At the PBEsol level, Ir solute at the Σ9(221)[1-10] STGB in bcc Mo (one solute atom per 0.89 nm²) (remark: the same calculation in r2SCAN missed its lab check) shows a segregation energy at the preferred site with respect to the substitutional position in bulk Mo (negative = exothermic) of -1.58 eV.